Calculated properties

Task: estimate the PBEsol result for URuGa5 (P4/mmm) (+1.2% shear strain between [110] and [001]) (remark: not the ground state).
Answer: average nearest-neighbor distance 2.630 Å, shortest U–neighbor distance in the first coordination shell 2.922 Å and maximum distance from U to its first-shell neighbors 3.334 Å

Task: estimate the r2SCAN result for WVGe$_4$ (#12) (under biaxial strain of -2.4% in the (100) plane, other dimensions fixed).
Answer: average nearest-neighbor distance 2.612 Å, shortest V–neighbor distance in the first coordination shell 2.602 Å and maximum distance from V to its first-shell neighbors 2.771 Å